DFT results

With r2SCAN, we obtain for the 13 non-hydroxyl O atoms (those within 4 Å of the defect) at interstitial H (charge -1; as a hydroxyl; nearest metals Ga at 2.3 Å, Ga at 2.6 Å, In at 2.9 Å, Ga at 2.9 Å and Zn at 3.0 Å) in amorphous InGaZnO4 quenched at 270 K/ps (remark: not checked against measurements; a learned potential made the glass; metals trap two of the electrons, and in HSE06 such forms are almost never as stable as charge +1; includes a lasting rearrangement of the glass; without the cell's charged background, about 0.2 eV higher per unit of positive charge) a mean initial-state O 1s binding-energy shift (relative to the same atoms without the defect) of -0.15 eV.